DFT results

Compound; Case; Method; Remark; Energy of reaction for ligand uptake [eV]
beta-ZrF4 (100); reaction Zr(HCOO)3* + F* + HCOOH(g) → Zr(HCOO)4* + HF(g) at a top Zr atom (originally bonded to 6 F), 1.54 nm² cell; ωB97M-V//r²SCAN+rVV10; "not checked against measurements; a state may be metastable"; 0.59
bare (010) surface of β-Ga2O3; reaction Ga(OCH3)2* + CH3OH(g) → Ga(OCH3)3* + H* (on O) at a top Ga atom (originally bonded to 3 O), 1.37 nm² cell; rev-vdW-DF2//r²SCAN+rVV10; "not checked against measurements; the surface is metastable, as it has a lower form"; -1.22
F-covered amorphous HfO2 (6.7 F atoms/nm²); reaction HfBr2* + F* + SiBr4(g) → HfBr3* + SiFBr3(g) at a top Hf atom (originally bonded to 5 F and 1 O), 1.19 nm² cell; r²SCAN+rVV10; "not checked against measurements; a state may be metastable; one patch of a glass that a learned potential made; the surface is metastable, as it has a lower form"; -0.25
α-AlF3(01-12) plus one AlF3 unit; reaction Al(PMe3)* + PMe3(g) → Al(PMe3)2* at the added Al atom (originally bonded to 5 F), 1.92 nm² cell; RPBE//r²SCAN+rVV10; "not checked against measurements; a state may be metastable"; -0.75
GaF3(01-12) at its fivefold site; reaction Ga(NMe2)2* + F* + HNMe2(g) → Ga(NMe2)3* + HF(g) at a top Ga atom (originally bonded to 5 F), 2.01 nm² cell; ωB97M-V//r²SCAN+rVV10; "not checked against measurements; a state may be metastable"; 0.17
clean (110) facet of rutile-structured TiO2; reaction Ti(OCH3)* + CH3OH(g) → Ti(OCH3)2* + H* (on O) at a top Ti atom (originally bonded to 5 O), 1.15 nm² cell; r²SCAN+rVV10; "not checked against measurements; a state may be metastable; sensitive to the slab's thickness"; -0.19
F-terminated α-Al2O3(0001) (10.2 F/nm²); reaction Al(CH3)* + F* + CH4(g) → Al(CH3)2* + HF(g) at a top Al atom (originally bonded to 3 F and 3 O), in a rebuilt form of the surface, 1.37 nm² cell; HSE06-D3(BJ)//r²SCAN+rVV10; "not checked against measurements; a state may be metastable; the starting site has a lower form; the surface has many rebuilt forms, and lower ones may exist"; 3.06
fivefold site on the (100) surface of ScF3; reaction Sc(CH3)2* + F* + CH4(g) → Sc(CH3)3* + HF(g) at a top Sc atom (originally bonded to 5 F), 1.62 nm² cell; RPBE//r²SCAN+rVV10; not checked against measurements; 2.92
LiF(100); reaction Li* + F* + HI(g) → LiI* + HF(g) at a top Li atom (originally bonded to 5 F), 1.18 nm² cell; RPBE//r²SCAN+rVV10; not checked against measurements; 0.63
a-HfF4; reaction Hf(HCOO)2* + F* + HCOOH(g) → Hf(HCOO)3* + HF(g) at a top Hf atom (originally bonded to 6 F), 1.39 nm² cell; ωB97M-V//r²SCAN+rVV10; "not checked against measurements; one site of one small amorphous model"; -0.23
clean In2O3(111) surface of the bixbyite phase; reaction InCl3(PMe3)* + PMe3(g) → InCl3(PMe3)2* at a top In atom (originally bonded to 5 O), 1.78 nm² cell; r²SCAN+rVV10; "not checked against measurements; a state may be metastable"; -1.12
m-ZrO2(-111) fluorinated to 18.0 F per nm²; reaction Zr(HCOO)2* + F* + HCOOH(g) → Zr(HCOO)3* + HF(g) at a top Zr atom (originally bonded to already come out onto the surface, 6.4 Å from its site, and has 6 F), in a rebuilt form of the surface, 1.33 nm² cell; r²SCAN+rVV10; "not checked against measurements; includes a rearrangement of the surface; the surface has many rebuilt forms, and lower ones may exist; the surface is metastable, as it has a lower form"; 0.03
a-ZrF4; reaction Zr* + F* + CH4(g) → Zr(CH3)* + HF(g) at a top Zr atom (originally bonded to 6 F), 1.39 nm² cell; r²SCAN+rVV10; "not checked against measurements; one site of one small amorphous model"; 2.56
fluorine-passivated wurtzite ZnO(10-10) with 11.9 fluorine atoms per nm²; reaction Zn* + F* + Hhfac(g) → Zn(hfac)* + HF(g) at a top Zn atom (originally bonded to 4 F and 1 O), 1.34 nm² cell; r²SCAN+rVV10; "not checked against measurements; the surface is metastable, as it has a lower form"; -0.38
(10-14) MgCl2 surface; reaction Mg(C2H5)* + Cl* + C2H6(g) → Mg(C2H5)2* + HCl(g) at a top Mg atom (originally bonded to 5 Cl), 1.56 nm² cell; RPBE//r²SCAN+rVV10; not checked against measurements; 3.06
Co(0001) with a single adatom; reaction Co* + H(Me2amd)(g) → Co(Me2amd)* + 0.5 H2(g) (Me2amd = N,N'-dimethylacetamidinate) at the added Co atom (originally bonded to 3 Co), 1.31 nm² cell; rev-vdW-DF2//r²SCAN+rVV10; "not checked against measurements; a state may be metastable"; -1.46